Q: What does HSE06 on r²SCAN geometries give for an O atom (neighbours Ga at 1.86 Å (which has 5 O), Ga at 1.87 Å (3 O), Zn at 1.95 Å (5 O); 3.23 Å from the defect) at an O vacancy (charge 0; the missing O was bonded to 1 In, 2 Ga and 1 Zn; nearest metals Ga at 1.5 Å, Zn at 1.7 Å, Ga at 2.4 Å, In at 2.5 Å and In at 3.5 Å) in amorphous InGaZnO4 (cooled at 270 K/ps) (remark: such values missed their lab check; a learned potential made the glass; the sign means little, as η is near 1)?
A: The ¹⁷O QCC (C_Q) is 5.54 MHz and the η (EFG) is 0.88.